Simulation summary

crystal; case; functional; remark; energy relative to the polar orthorhombic Pca2_1 phase [meV per formula unit]
antipolar orthorhombic (Pbca) Hf0.5Zr0.5O2 with S on 1.56% of the anion sites; stress-free, one quasi-random Hf16Zr16O63S cell; HSE06 on r²SCAN+rVV10 geometries; not checked against measurements; -13.1
tetragonal (P42/nmc) ZrO2 with Sr on 3.12% of the cation sites and Ta on 6.25% of the cation sites; stress-free, one quasi-random Zr29Ta2SrO64 cell; PBEsol; the same calculation in r2SCAN+rVV10 missed its lab check; 21.3
Tm-substituted Pbca ZrO2 (antipolar orthorhombic), Tm/(all cations) = 6.25%, compensating O vacancy site fraction = 1.56%; stress-free, one quasi-random Zr30Tm2O63 cell; LDA; not checked against measurements; -8.9
monoclinic P21/c Hf0.5Zr0.5O2 with 3.12% Sr substitution on the cation sublattice and, on the O sublattice, 1.56% charge-compensating plus 1.56% uncompensated vacancies; stress-free, one quasi-random Zr16Hf15SrO62 cell; PBEsol; not checked against measurements; -37.8
Eu-doped, O-deficient tetragonal HfO2 (P42/nmc) with Eu on 6.25% of cation sites and compensating vacancies on 1.56% of O sites; stress-free, one quasi-random Hf30Eu2O63 cell; r²SCAN+rVV10; "this method missed its lab check; the tetragonal cell is distorted, and is tetragonal only on average"; 30.2
antipolar orthorhombic ZrO2 (Pbca) with 6.25% of the cations replaced by Y and 3.12% of the anions by H; stress-free, one quasi-random Zr30Y2O62H2 cell; LDA; not checked against measurements; -9.8
P21/c monoclinic Hf0.5Zr0.5O2 with cation-site La (3.12%) and anion-site F (1.56%); stress-free, one quasi-random Zr16Hf15LaO63F cell; r2SCAN; not checked against measurements; -47.4
monoclinic (P21/c) HfO2 with Y on 12.5% of the cation sites and compensating vacancies on 3.12% of the O sites, with the dopants clustered on neighbouring sites; stress-free, Hf28Y4O62 cell; PBEsol; not checked against measurements; -42.3
monoclinic (P21/c) ZrO2 with Ta on 6.25% of the cation sites and N on 3.12% of the anion sites; stress-free, one quasi-random Zr30Ta2O62N2 cell; r2SCAN; not checked against measurements; -56.7
nonpolar orthorhombic Pbcn ZrO2 co-doped with 6.25% La on the cation sublattice and 3.12% Cl on the anion sublattice; stress-free, one quasi-random Zr30La2O62Cl2 cell; HSE06 on r²SCAN+rVV10 geometries; not checked against measurements; 9.6
P21/c monoclinic Hf0.5Zr0.5O2 with cation-site Ta (12.5%) and anion-site N (6.25%); stress-free, one quasi-random Hf14Zr14Ta4O60N4 cell; r2SCAN; not checked against measurements; -68.0
antipolar orthorhombic (Pbca) HfO2 with N on 3.12% of the anion sites and F on 3.12% of the anion sites; stress-free, Hf32O60N2F2 cell; HSE06 on r²SCAN+rVV10 geometries; not checked against measurements; -12.3